Simulation summary

Q: What does PET-OMat-S (machine-learned potential) give for CoCuPtAl2 (Pmm2) (1/1 SL)?
A: The ΔE_f is -0.4 eV per atom.